DFT results

## TaN (space group No. 187), Br at an interstitial site, Br pushes one N aside and takes its lattice position, Br2 atmosphere at 1 bar, barring compound formation
RPBE on rescaled r2SCAN geometries results
remark: not checked against measurements; the small cell strains the interstitial, raising its energy
log10 of the equilibrium concentration of dissolved Br in atoms per host atom at 100 °C: -161.7
log10 of the equilibrium concentration of dissolved Br in atoms per host atom at 400 °C: -91.9
log10 of the equilibrium concentration of dissolved Br in atoms per host atom at 800 °C: -59.4

## AlTiN2 (space group No. 141), Br at an interstitial site, Br pushes one N aside and takes its lattice position, Br2 atmosphere at 1 bar, barring compound formation
r²SCAN results
remark: not checked against measurements; the small cell strains the interstitial, raising its energy
log10 of the equilibrium concentration of dissolved Br in atoms per host atom at 100 °C: -140.8
log10 of the equilibrium concentration of dissolved Br in atoms per host atom at 400 °C: -80.3
log10 of the equilibrium concentration of dissolved Br in atoms per host atom at 800 °C: -52.1